[r2SCAN+rVV10] GaAlPBi (Pmm2, #25) (remark: without LO-TO splitting): highest phonon wavenumber at q = 0 (without LO–TO splitting) = 390 cm-1
[rev-vdW-DF2] PbSi4C2Ge3 (R3m, #160), -1.2% biaxial strain parallel to (0001): unit-cell edge length a = 3.268 angstrom, cell length c = 55.82 angstrom, density ρ = 5.419 g cm⁻³, average nearest-neighbor distance ⟨dNN⟩ = 2.160 angstrom, d_min(Pb–first shell) = 2.560 angstrom, longest Pb–neighbour distance in the first coordination sphere = 2.560 angstrom